Simulation summary

| Crystal | Space group | Case | Method | Remark | Smallest-magnitude principal value of the ²⁹Si hyperfine tensor [MHz] | Median-magnitude eigenvalue of A(²⁹Si) [MHz] | ²⁹Si A-tensor eigenvalue of greatest magnitude [MHz] |
|---|---|---|---|---|---|---|---|
| diamond cubic Si | Fd-3m | Mg on Si's site, charge 0, spin 1, about C3v symmetry, nucleus: Si with 3 Si at 2.32 to 2.33 Å and 1 Mg at 2.61 Å, with the most spin, mean of 3 alike | DFT-HSE06 | the isotropic part lacks core polarization | -17.0 | -17.7 | -75.1 |